Formula  Case  Functional  Remark  Result
slab of Si(111) whose top-layer atoms are each capped with one H  etch step (*Si)3Si• + CF4(g) → (*Si)3SiF + CF3(g) (the dangling bond taking F from CF4), periodic slab with a lateral area of 1.15 nm²  RPBE//r2SCAN+rVV10  r2SCAN+rVV10 missed its lab check on barriers; semilocal DFT tends to lower or remove radicals' barriers  activation barrier (from the adsorbed state) 1.09 eV; transition-state energy (relative to the separated reactants) 1.17 eV; reverse barrier (from the adsorbed products) 1.35 eV; overall barrier (largest rise from any state to a later one, desorption included) 1.17 eV
α-quartz SiO2(0001) slab at a geminal hydroxyl coverage of 9.7 OH/nm²  etch step (*O)Si(OH)3 + H2O(g) → *OH + Si(OH)4(g) (H2O breaking the last Si-O back bond, with a neighbouring group of the surface as the proton's relay; once the site has reacted with 1 H2O), periodic slab with a lateral area of 1.44 nm²  HSE06-D3(BJ)//r2SCAN+rVV10 with a ωB97M-V cluster correction  r2SCAN+rVV10 missed its lab check on barriers; a higher saddle may lie on the way  activation barrier (from the adsorbed state) 1.87 eV; transition-state energy (relative to the separated reactants) 1.27 eV; reverse barrier (from the adsorbed products) 1.46 eV